Computed values

| compound | symmetry | functional | remark | computed band gap with spin-orbit coupling [eV] |
|---|---|---|---|---|
| La$_2$MgHf | P4/mmm | r2SCAN | - | 0.00 |
| HfIn$_2$ | Pnma | r2SCAN | - | 0.00 |
| Hg$_4$InBr | P$\bar{1}$ | r2SCAN | - | 0.00 |
| MgSnBi2 | #122 | HSE06 | - | 0.00 |
| Sc$_7$C$_2$Sb$_3$ | Cmmm | r2SCAN | - | 0.00 |
| Ba$_5$Au$_3$ | I4/mcm | r2SCAN | - | 0.00 |
| La$_3$PI$_3$ | I4$_1$32 | r²SCAN+rVV10 | - | 0.00 |
| YAuSb | P3m1 | r²SCAN+rVV10 | - | 0.00 |
| BiCu2Te2 | P63/mmc | HSE06 | - | 0.00 |
| TbPtIn | P$\bar{6}$2m | r2SCAN | 4f levels left out | 0.00 |
| Pd$_9$PtBi$_2$ | P4/mmm | r2SCAN | - | 0.00 |
| Ca$_3$Rh$_2$Sn$_7$ | Cmmm | r2SCAN | - | 0.00 |
| CaAg$_3$Au | I4mm | r2SCAN | - | 0.00 |
| Rb$_2$ZnSb$_2$ | C2/m | HSE06 | - | 0.00 |
| Ca$_2$Cu$_4$SnGe$_3$ | P$\bar{4}$m2 | r2SCAN | - | 0.00 |
| Au$_6$Ga$_2$Al | P$\bar{6}$2m | r2SCAN | - | 0.00 |